* silicon dioxide (space group I41/amd): PBE energy relative to the P6222 structure 229.9 meV/atom
* Mg2Ni (space group I4/mcm): TPSS (remark: doubtful: it includes the strain energy of another functional's geometry) energy relative to the P6222 structure 3.64 meV/atom
* rutile titania: PBE energy relative to the P6222 structure -5.12 meV/atom
* stannic oxide (space group P3221): MACE-MPA-0 (machine-learned potential) energy relative to the P6222 structure -47.24 meV/atom
* tungsten disilicide (space group P6/mmm): PET-OMAD-S (machine-learned potential) energy relative to the P6222 structure 639.2 meV/atom
* rutile germania: SevenNet-0 (machine-learned potential) energy relative to the P6222 structure -47.20 meV/atom
* α-quartz-type carbon dioxide: PBE (remark: doubtful: it includes the strain energy of another functional's geometry) energy relative to the P6222 structure -158.6 meV/atom